{"compound": "the gas-phase reaction BMe2(NHiPr) → BMe2 + NHiPr", "method": "ωB97M(2)//PBE0-D3(BJ)", "remark": "not checked against measurements", "DH_298 (bond dissociation enthalpy) [kJ mol⁻¹]": 555.5}
{"compound": "hydroxylated monoclinic HfO2(-111) surface (2.3 terminal OH/nm², 2.3 bridging OH/nm²)", "system": "surface Hf atom (bonded to 6 O, and to O of the adsorbate; 1.6 Å below the adsorbate-free surface's top heavy atom) beside the adsorbed product of the step (O)2HfCl2* + H2O → (O)2HfCl(OH)* + HCl (earlier: HfCl4 binds at O-H and loses Cl as HCl, then the grafted group loses Cl as HCl to another O-H), coverage 0.76 per nm²", "method": "HSE06 ΔSCF on r2SCAN+rVV10 geometries", "remark": "its lab check passed, but had no case like this; the product may have lower forms; less sure for a transition metal in a compound", "binding energy offset of the hafnium 4f7/2 photoemission peak from the substrate's own peak [eV]": 0.34}
{"compound": "bare Ru(0001) surface versus a methylated amorphous SiO2 surface used to model SiOCH, with 2.8 Si-CH3 and 1.4 OH per nm²", "system": "initial uptake of tricarbonyl(trimethylenemethane)ruthenium after the inhibitor (dimethylamino)trimethylsilane (100 Pa; a full layer wherever it stays), precursor at 10 Pa", "method": "transition-state theory on optB88-vdW//r2SCAN+rVV10 (no better than guessing on published processes)", "remark": "r2SCAN+rVV10 missed its lab check on sticking probabilities; first steps on ideal surfaces, not a film's selectivity; one patch of a glass that a learned potential made; the slab may have a lower form; this approach missed its lab check on selectivity; uptake on Ru(0001) is rough; uptake on SiOCH may be too low", "log10 of the ratio of the uptake rate on Ru(0001) to that on SiOCH at 150 °C": 4.3, "log10 of the ratio of the uptake rate on Ru(0001) to that on SiOCH at 250 °C": 3.3, "log10 of the ratio of the uptake rate on Ru(0001) to that on SiOCH at 350 °C": 2.6}
{"compound": "InGaZnO4 in the amorphous phase", "system": "O atom (bonded to 2 Ga and 1 Zn; 2.32 Å from the defect) at an O vacancy holding one H (charge -1; as H on metal; the missing O was bonded to 3 In and 1 Ga; nearest metals In at 1.6 Å, In at 1.8 Å, In at 2.2 Å, Zn at 3.5 Å and Ga at 3.6 Å)", "method": "DFT-r2SCAN", "remark": "such values missed their lab check; a learned potential made the glass; metals trap two of the electrons, and in HSE06 such forms are almost never as stable as charge +1", "¹⁷O quadrupolar coupling constant C_Q [MHz]": 5.63, "ηQ": 0.27}
{"compound": "amorphous MoO3 with an OH density of 4.1 nm⁻², as a model of native Mo oxide", "system": "reaction Ru(tmm)(CO)3 → Ru(tmm)(CO)2* + CO (Ru(tmm)(CO)3 = tricarbonyl(trimethylenemethane)ruthenium) at a full inhibitor layer of (dimethylamino)trimethylsilane (bound by SiMe3(NMe2) + H* → SiC3H9* + C2H7N; 2.7 per nm²), 1.46 nm² cell, gas at 10 Pa", "method": "transition-state theory on r2SCAN+rVV10", "remark": "not checked against measurements; one patch of a glass that a learned potential made; with estimated vibrations", "base-10 logarithm of the product desorption rate constant in s⁻¹ at 250 °C": 12.3, "log10 of the fraction of impinging molecules that react at 250 °C": -19.5}
{"compound": "perovskite SrTiO3 with 1 Hf for Ti in 4 formula units", "system": "(111) film at 0% biaxial strain, space group P1", "method": "DFT-PBEsol", "remark": "not checked against measurements; for one orientation of the dopants", "softest optical mode frequency at Γ (20 atoms per cell, LO-TO splitting not included) [1/cm]": 35, "max. optical phonon freq. at Γ (20-atom cell, no NAC) [1/cm]": 828}
{"compound": "hydrogenated amorphous silicon carbide (a-SiC:H, 42 at.% H, Si40C44H60 cell)", "system": "reaction Si-H + HCl → Si-Cl + H2 of one molecule with one Si-H bond, at one 1.51 Å bond picked as typical, with the attacked Si bonded to 1 H and 3 C, and the leaving H to 1 Si", "method": "PBE0-D3(BJ) on r2SCAN+rVV10 geometries", "remark": "barely checked against measurements; the glass is a bond-switching model; probably about 0.2 eV too low, to judge by coupled cluster on molecules", "barrier height ΔE‡ relative to the infinitely separated molecule and glass [eV]": 1.57, "barrier to reaction from the molecule's energetically most favourable state beside the bond [eV]": 1.55}
{"compound": "α-cristobalite SiO2(101) with 4.9 F per nm²", "system": "ligand transfer F* + SiCl3(CH3) → Cl* + SiFCl2(CH3), which hands Cl to a top Si atom (originally bonded to 3 O and 1 F), 1.63 nm² cell", "method": "ωB97M-V//r2SCAN+rVV10 with a CCSD(T) cluster correction", "remark": "not checked against measurements", "adsorption energy before reaction (negative if bound) [eV]": -0.39, "reaction energy ΔE = E(separated products) − E(separated reactants) [eV]": 0.03, "energy of the adsorbed products relative to the separated reactants, before desorption [eV]": -0.27, "E_des of the gaseous product [eV]": 0.30}
{"compound": "gas-phase protolysis RuCp2 + N2H4 → Ru(NH2NH)Cp + CpH", "method": "ωB97X-D3(BJ)", "ΔS‡ (298 K, 1 bar, singlet path, vs. separated reactants) [J/(mol K)]": -157.9, "ΔZPVE from the separated reactants to the singlet TS [kJ mol⁻¹]": -9.6}
{"compound": "orthorhombic Pd1 Y1", "space_group": "#63", "system": "(011) top surface, current in that plane and perpendicular to [100], single crystal with fully diffuse surfaces", "method": "r2SCAN + a Boltzmann size-effect model", "remark": "not checked against measurements; its bulk resistivity comes from a calculation that missed its lab check", "film resistivity ρ at t = 5 nm, T = 295 K [uOhm cm]": 52.8, "film resistivity ρ at t = 10 nm, T = 295 K [uOhm cm]": 38.5, "film resistivity ρ at t = 20 nm, T = 295 K [uOhm cm]": 31.1}
{"compound": "otherwise hydrogen-covered silicon (110) surface", "system": "reaction SiH4(g) → SiH3* + H* (dissociative adsorption) at two bonded surface atoms (bare Si and bare Si), 1.25 nm² cell", "method": "HSE06-D3(BJ)//r2SCAN+rVV10", "remark": "r2SCAN+rVV10 missed its lab check on barriers", "ΔE‡ (from the adsorbed state) [eV]": 0.36, "transition-state energy relative to the separated reactants [eV]": -0.10, "reverse barrier [eV]": 2.34, "effective energy barrier (largest climb from any state to any later state on the path) [eV]": 0.36}
{"compound": "reaction Ti(N(CH3)2)2* → Ti(N(CH3)2)* + N(CH3)2* on Si-terminated TiSi(210) (axes b < c < a)", "method": "harmonic transition-state theory on optB88-vdW//rev-vdW-DF2", "remark": "the same calculation in rev-vdW-DF2 missed its lab check on barriers; the saddle has no imaginary mode on a rigid slab", "log10 of the forward rate constant in s⁻¹ at 200 °C": 2.5, "log10 of the forward rate constant in s⁻¹ at 300 °C": 4.5, "log10 of the forward rate constant in s⁻¹ at 400 °C": 5.9, "base-10 logarithm of the per-site reverse rate constant in s⁻¹ at 300 °C and unit coverages": 13.1}
{"compound": "beta-silicon nitride", "system": "Bi dopant on a Si site, in its lowest form at each charge", "method": "DFT-r2SCAN", "remark": "the supercell may bias an open shell's anisotropy; not checked against measurements", "formation energy shift per percent of tensile biaxial (001) strain, q = -2, at EF = EV [meV/%]": -424, "lowest slope of formation energy vs. tensile strain among defect orientations, uniaxial stress along [100], charge -2, Fermi level at the valence band maximum [meV/%]": -275, "max. dE_f/dε over orientations (uniaxial stress ∥ [100], tensile ε > 0, q = -2, EF = E_VBM) [meV/%]": -4}
{"compound": "4-layer MoSe2 with AbA BcB CbC BcB stacking", "system": "sites lettered from the bottom, anions in capitals", "method": "r2SCAN+rVV10", "remark": "not checked against measurements", "VBM at Γ relative to the vacuum level above [eV]": -5.256, "contribution of layer 1 from the bottom to the valence band maximum [%]": 8, "contribution of layer 2 from the bottom to the valence band maximum [%]": 40, "contribution of layer 3 from the bottom to the valence band maximum [%]": 42, "contribution of layer 4 from the bottom to the valence band maximum [%]": 10, "conduction band edge at a fraction 0.56 of the path from Γ to K with respect to the vacuum level above the slab [eV]": -4.136}
{"compound": "the reaction Al(N(CH3)2)(CH3)* → Al(CH3)* + N(CH3)2* on Al-terminated Al3Ta(110)", "method": "rev-vdW-DF2", "remark": "this method missed its lab check", "energy barrier for the surface reaction from the adsorbed initial state [eV]": 0.95}
{"compound": "amorphous 4:2:3 indium-gallium-zinc oxide", "system": "O atom (of those within 4 Å) whose 1s level changes most at an O vacancy (charge 0)", "method": "r2SCAN ΔSCF", "remark": "not checked against measurements; a learned potential made the glass; some sites may ionize in a larger cell; some sites include a lasting rearrangement of the glass", "average O 1s binding energy shift of 19 sites with respect to the O average in the defect-free film [eV]": -0.23, "ΔBE(O 1s) relative to the O mean in the defect-free film (min of 19 sites) [eV]": -0.91, "O 1s BE shift vs. the defect-free film's O mean (highest of 19 sites) [eV]": 0.36, "1σ spread of the O 1s core-level binding-energy shift over 19 sites [eV]": 0.34, "ΔEB(O 1s) averaged over the 3 sites with a first coordination shell of 3 In and 1 Zn, measured from the mean O value in the film without defects [eV]": -0.18, "mean O 1s core-level binding-energy shift over the 3 sites bonded to 1 In, 1 Ga and 1 Zn (relative to the O mean in the defect-free film) [eV]": -0.47}